First-principles data

At the ωB97M-V//ωB97X-D3(BJ) level, the gas-phase dissociative electron attachment e⁻ + iPr-amd → (CH3)2CHNC(CH3)N + iPr⁻ (parent molecule: the neutral radical of the N,N'-diisopropylacetamidinato ligand) (remark: not checked against measurements) shows a reaction threshold energy from thermochemistry at 0 K of 3.43 eV.
According to r2SCAN-D4//ωB97X-D3(BJ), the gas-phase dissociative electron attachment e⁻ + BCl3(PMe3) → BCl2(PMe3)⁻ + Cl (remark: not checked against measurements) has a reaction threshold energy from thermochemistry at 0 K of 4.38 eV.